DFT results

SCAN predicts that a neutral magnesium-site vacancy (VMg) in tetragonal MgCdO2 in I-42d (32 atoms per supercell, pure elements as reference) (remark: doubtful: it includes the strain energy of another functional's geometry) has a formation energy of 9.21 eV.

BEEF-vdW gives Ag5Cu4 in C2/m a density of states within about 0.4 eV of the Fermi level of 0.292 states/eV per atom.

PBEsol gives ScRh2Pt in P4/mmm a bulk modulus of 219 GPa.

HSE06 predicts that the cubic Mn3Ir (1 1 1) surface in Pm-3m (d_slab = 8.2 Å) (remark: doubtful: it includes the strain energy of another functional's geometry) has a surface energy of 3.09 J/m².

HSE06 predicts that the rhombohedral LaAgSeTe (11-20) surface in R-3m (d_slab = 9.5 Å) has an electron affinity of 2.73 eV.

PBEsol gives Na substituting for Sc in Sc6WO12 in R-3 (16.7% Na) a net spin moment of the cell of 2 μB and a largest spin moment on one atom of 0.449 μB.

OFR2 gives a neutral phosphorus antisite on the aluminum site (PAl) (site 5 of 6) in rhombohedral GaAl6PAs6 in R3m (42 atoms per supercell, pure elements as reference) (remark: doubtful: it includes the strain energy of another functional's geometry) a formation energy of 2.87 eV.

MACE-MPA-0 (machine-learned potential) gives a neutral scandium-site vacancy (VSc) in thortveitite (Sc2Si2O7) in C2/m (33 atoms per supercell, pure elements as reference) a formation energy of 13.39 eV.